Calculated properties

With r2SCAN+rVV10, we obtain for the band of the O-H stretch of hydrogen-bonded OH bonded to Ge (the higher in wavenumber of 2 such; one mode per cell) at the reacting site before the step Ge-O-H* + Hf(NMe2)4 → Ge-O-Hf(NMe2)3* + HNMe2 (earlier: GeCl4 binds at O-H and loses Cl as HCl, then H2O replaces the grafted group's Cl with OH, releasing HCl (three times)) on α-cristobalite SiO<sub>2</sub>(101) slab bearing 4.9 single silanols (≡Si-OH) per square nanometer of surface (A<sub>cell</sub> = 1.6 nm²) (remark: not checked against measurements) an infrared intensity per cell for polarization perpendicular to the surface of 100 km/mol.